WSTe (P-3m1), nanosheet, 1 layer; GGA-PBE (remark: doubtful); ionization energy 5.70 eV
MoN (Amm2), W dopant on a Mo site, under -3% of biaxial strain in the (10-10) plane, 6.25% W; GGA-PBEsol; electronic density of states near the Fermi level (within about 0.4 eV) 0.512 states/eV per atom
MoSSe, nanosheet; HSE (remark: doubtful); ionization energy 5.66 eV
(11-20) GaSbP6 surface (R3m), 14.5 Å film; r²SCAN; WF 4.98 eV
(001) face-centered cubic Ru surface, 5.6 Å film; CHGNet 0.3.0 (machine-learned potential); E_surf 2.14 J m-2
CuCrS2 (R3m), Ni dopant on a Cu site, 1 in 7; SevenNet-l3i5 (machine-learned potential); substitutional energy 0.19 eV
Ga2Al3P2As3 (Cm), neutral As vacancy (site 2 of 3), 30-atom cell; GGA-PBE; total spin moment per cell 0.998 Bohr magnetons; highest spin magnetic moment among all atomic sites 0.196 Bohr magnetons
rutile MgF2, neutral Mg vacancy, 24-atom cell; GGA-PBE; average outward breathing displacement of the defect's nearest neighbours 0.167 Å; maximum host-atom displacement Δr_max 0.196 Å
Ni4Al3Sn (Im-3m); r²SCAN; cell length a 5.875 Å
GeSi2N4 (Pm), neutral Si-on-Ge antisite (site 2 of 2), 28-atom cell; HSE06@PBE; calculated maximum bandgap in the neighbourhood of the Fermi energy 5.313 eV; calculated E_gap (HOMO-LUMO) 5.313 eV
face-centered cubic Sr; GGA-PBEsol; cell length a 5.938 Å; vs lab value: a = 6.085 Å (α, fcc, 298 K)
Mg2ZnO3 (P-3m1), Sn dopant on a Mg site, under +1.2% of biaxial strain in the (0001) plane ({111} on the underlying cubic axes), 1 in 8; LAK (remark: doubtful: it includes the strain energy of another functional's geometry); substitutional energy 7.57 eV
cubic perovskite KMnF3 (Pm-3m), Cu substituting for Mn, 1 in 8; r²SCAN; calculated maximum bandgap in the neighbourhood of the Fermi energy 2.635 eV; calculated E_gap (HOMO-LUMO) 0.000 eV
(11-20) TaMoN2 surface (P63/mmc), 4.4 Å film; rev-vdW-DF2 (remark: doubtful: it includes the strain energy of another functional's geometry); E_surf 3.11 J m-2
(010) Fe3NiSi2 surface (Amm2), 7.8 Å film; GGA-PBEsol; mean nearest-neighbor separation 2.331 Å; z_max − z_min of the slab's atomic positions 6.158 Å; shortest interatomic distance 2.259 Å
NaBi3 (Pm-3m); GGA-PBEsol; volume per atom 29.2 A^3/atom
GaAl2As3 (Imm2), (100) surface, 8.1 Å film; PBE+D3(BJ); calculated band gap 1.15 eV
(111) vacancy-ordered double perovskite Cs2TeCl6 surface, 18.1 Å film; HSE06@PBE; EA 3.07 eV
TaNbMo2Al12 (Pmmm), neutral Al-on-Mo antisite, 32-atom cell; r²SCAN; electronic density of states near the Fermi level (within about 0.4 eV) 0.362 states/eV per atom
Mg4S3Te (Pm); GGA-PBEsol; ⟨ε∞⟩ 4.666; long-wavelength index of refraction (isotropic average) 2.160
SnBiSbTe4, neutral Sb vacancy in a sheet, 28-atom cell; GGA-PBE (remark: doubtful); WF 5.37 eV
ReSTe (F-43m), (001) surface, 15.3 Å film; HSE; calculated band gap 0.00 eV
AgNO2 (Imm2); HSE06@PBE; calculated maximum bandgap in the neighbourhood of the Fermi energy 2.701 eV; calculated E_gap (HOMO-LUMO) 2.701 eV
NaPd3 (I4/mmm); GGA-PBEsol; cell length a 3.935 Å; c-axis length 7.922 Å
GaAl5N6 (P31m); HSE06@PBE; calculated Eg (direct) 4.947 eV
Zn2CdHg3S3Te3 (Cm); r²SCAN+D4 (remark: doubtful: it includes the strain energy of another functional's geometry); E_f -0.42 eV/atom
Ta2O3Se (P3m1); r²SCAN; electronic density of states near the Fermi level (within about 0.4 eV) 0.675 states/eV per atom
Ru2Fe4CoNi5 (I4mm); GGA-PBEsol; magnetic moment 1.22 μ_B/atom
ordered W0.5Mo0.5Se2, Sb dopant on a W site in a sheet, 1 in 6; GGA-PBE; substitutional energy 3.96 eV
(100) Ga2AlAs3 surface (Imm2), 10.0 Å film; LDA (remark: doubtful: it includes the strain energy of another functional's geometry); E_surf 0.84 J m-2
Sr4Li4AlSn3 (P3m1); LAK (remark: doubtful: it includes the strain energy of another functional's geometry); E_f -0.39 eV/atom
(11-20) ordered In0.5Al0.5N surface (P3m1), 8.3 Å film; GGA-PBEsol; mean nearest-neighbor separation 1.919 Å; z_max − z_min of the slab's atomic positions 7.005 Å; shortest interatomic distance 1.810 Å